Computed values

Crystal, Space group, System, Method, Remark, Result
Rb2Li14Pb3O14, Immm, "Al on Pb's site, site 2c at 0.5 0.5 0, in the growth that favours it most", r²SCAN with HSE06 band edges, -, energy of formation for net charge +2 with the electron chemical potential at the VBM 1.16 eV; energy of formation for net charge 0 with the electron chemical potential at the VBM 1.68 eV; energy of formation for net charge -1 with the electron chemical potential at the VBM 3.26 eV
Be2Te7Cl6, Pnnm, "sulfur-on-chlorine substitution (S_Cl), 8h site at (0.14, 0.15, 0.15)", r²SCAN+rVV10 with HSE06 band edges, -, "PL FWHM (300 K, electron capture, initial charge 0) 0.39 eV"
6H-ZnS, -, zinc self-interstitial (Zn_i), r²SCAN with HSE06 band edges, further charges may be stable, ZPL energy for hole capture by the +1 charge state 2.27 eV; relaxation energy for hole capture in charge state +1 0.86 eV; photoluminescence peak energy for radiative recombination of a valence-band hole with the defect in charge state +1 1.41 eV; PL band width W(300 K) for hole capture by the +1 state 0.51 eV
ScVPt2Sn2, Pmn21, "(011) surface, ending in ScPt0.5 (out of ScPtSn) over Sn, from the bulk band edges", HSE06, -, ionisation energy 3.13 eV
SrMgSbF, P4/nmm, "vacant strontium site (Va_Sr), in the growth environment that most promotes this defect", r²SCAN with HSE06 band edges, -, defect formation energy with E_F halfway between the VBM and CBM 1.66 eV
CuSbSe3, Cmc21, -, r²SCAN+rVV10, -, calculated electronic band gap of a single layer 0.00 eV
AgAuO2, P21/c, "vacant gold site (Va_Au), μ_i fixed by the host's decomposition phases", r²SCAN with HSE06 band edges, further charges may be stable, defect formation energy with E_F halfway between the VBM and CBM 2.80 eV
Mg3Si6P8, P4332, "selenium-on-phosphorus substitution (Se_P), crystallographic site 24e at (0.11, 0.14, 0.38), synthesis conditions most favoring the defect", r²SCAN with HSE06 band edges, -, defect formation energy with E_F halfway between the VBM and CBM 0.94 eV
CsKMo3O10 (011), P-1, terminated by O over O and CsO, r²SCAN, -, outward relaxation of surface O atoms relative to the slab center -0.05 Å
C12H9Ag3As2N2O12, P-1, -, r²SCAN+rVV10, -, minimum silver–oxygen bond distance d_min 2.19 Å
Ba2PtHfO6, Fm-3m, "(100) surface, ending in Ba2O2 over PtHfO4, from the bulk band edges", HSE06, -, EA 0.29 eV
SrSn4Te5 (103), Immm, terminated by a half layer of SrTe over SnTe, r²SCAN+rVV10, -, outward relaxation of surface Te atoms relative to the slab center 0.01 Å; outward relaxation of surface Sr atoms relative to the slab center -0.07 Å